PET-OMat-S (machine-learned potential) predicts that Co21Mn2B6 (Fm-3m) (ε_biax = +1.5% in the (001) plane, all other strains zero) has a strain energy E_s of 5.800 meV/atom and an average in-plane stress (tensile positive) of 6.140 GPa.

PBEsol predicts that Hg2CdMgSe4 (P3m1) (-1% biaxial strain parallel to (0001)) has a volume of 27.8 Å³/atom.

PBEsol gives Cd4Fe5Mn (P4/mmm) a degree of spin polarisation around E_F of -19.08 %, a maximum spin magnetic moment on a single atom of 2.569 μB and an orbital part of the moment on the most strongly magnetic element of 0.070 μB.

PBEsol predicts that MnTa3O8 (Cm) (remark: not the ground state) has a near-Fermi-level density of states (DOS, window half-width ≈ 0.4 eV) of 0.173 states/eV per atom, a degree of spin polarisation around E_F of -10.76 % and a maximum spin magnetic moment on a single atom of 3.977 μB.

r²SCAN predicts that Al3Au8Mg4Si (Pm-3m) has a near-Fermi-level density of states (DOS, window half-width ≈ 0.4 eV) of 0.276 states/eV per atom.

vdW-DF2 gives Hg3Zn2Se5 (Cm) (+3% uniaxial strain along [100]) a volume of 30.8 Å³/atom.

OFR2 predicts that YPdMn (Pmma) (remark: not the ground state; doubtful) has a near-Fermi-level density of states (DOS, window half-width ≈ 0.2 eV) of 0.709 states/eV per atom.

HSE06 gives AlIn4As5 (Cm) (-0.75% biaxial strain parallel to (100)) an a-axis length of 14.10 Å, a b-axis length of 4.221 Å, a unit-cell parameter c of 10.34 Å, a mass density of 5.311 g/cc, an average nearest-neighbour interatomic distance of 2.558 Å and a distance from indium to the closest atom in its first coordination shell of 2.619 Å.

MS-B86bl predicts that NbFe3 (Pm-3m) has a volume of 12.2 Å³/atom.

PBEsol predicts that PtLiRbF6 (P312) has a bulk modulus of 26 GPa.

r²SCAN gives Mg4SSe2Te (C222) a volume of 26.9 Å³/atom.

DD-r2SCANH predicts that δ-vanadium oxyphosphate (uniaxial strain ∥ [001]: +2%, transverse dimensions constant) has a calculated direct gap E_g,dir of 4.492 eV.

EV93 predicts that IrMn3 (P63/mmc) (under 2 GPa pressure) has a near-Fermi-level density of states (DOS, window half-width ≈ 0.2 eV) of 1.078 states/eV per atom.

evGW0@r2SCAN predicts that CdIn2SiO6 (R3) has a calculated band gap of 2.90 eV.

r²SCAN predicts that Cu9Mn2Sb (P4/mmm) has a near-Fermi-level density of states (DOS, window half-width ≈ 0.4 eV) of 0.337 states/eV per atom, a degree of spin polarisation around E_F of -26.72 % and a maximum spin magnetic moment on a single atom of 3.975 μB.

r²SCAN predicts that Au8Ti (I4/mmm) has a formation energy of -0.11 eV/atom.